| Crystal | Space group | Case | Functional | Result |
|---|---|---|---|---|
| half-Heusler HfRuSb(110) surface | - | 8.8-Å-thick slab | HISS | workfunction 4.0 eV |
| Ti8Ru5Ir | P1 | - | DFT-r2SCAN | V/N 15 Å³/atom |
| VPt$_{8}$ | I4/mmm | - | PET-OMat-S (machine-learned potential) | V/N 15 Å³/atom |
| HfTeH$_{2}$(11$\bar{2}$0) surface | R3m | 8.9-Å-thick slab | sX-LDA | E$_{vac}$ − E$_{CBM}$ 4.1 eV |
| Zr2MoGe2 | P4/mbm | (100) surface, 10.2 Å film | DFT (LDA) | workfunction 4.2 eV |
| Au2Ag3Cu2 | Cmmm | - | DFT-r2SCAN | a-axis length 4.132 Å; lattice parameter b 18.87 Å; c-axis lattice parameter 2.832 Å; density 12.71 g/cm³; average nearest-neighbor distance 2.630 Å; closest atom–atom distance 2.443 Å |
| Mg2Si | Pnma | Ag substituting for Mg (12-fold site), 1 in 16 | DFT (LDA) | density of states within about 0.4 eV of the Fermi energy 0.243 states/eV per atom |
| hexagonal tungsten trioxide | P6/mmm | platinum-for-tungsten substitution, doped with 16.7% platinum | CAM-B3LYP | net spin magnetic moment per cell 2 μB |